## ScAl5In2N8 (space group P2/m)
LDA results
remark: doubtful: it includes the strain energy of another functional's geometry
energy of mixing from Sc3InN4 and Al3InN4 in the R-3m structure: 21.51 meV/atom